{"formula": "cubic Cu4IrMo", "sg": "F-43m", "xc": "DFT (PBEsol)", "density of electronic states g(E) within roughly 0.2 eV on either side of the Fermi level [states/eV per atom]": 0.756, "G_Hill [GPa]": 96.70, "polycrystalline Young's modulus (Hill) [GPa]": 255.6, "elastic stiffness constant C11 [GPa]": 384.2, "elastic stiffness constant C12 [GPa]": 166.4, "elastic stiffness constant C44 [GPa]": 89.34}
{"formula": "tetragonal Ru2YAsP", "sg": "I4mm", "xc": "DFT (PBEsol)", "mean atomic volume [Å³ per atom]": 16.2}